Computed values

Crystal & Space group & Method & γ_surf [J/m²] \\
\hline
Y4HfN5 (201) & C2/m & DFT (r2SCAN) & 1.60 \\
Zr8CO3 (11-1) & C2/m & DFT-PBEsol & 1.77 \\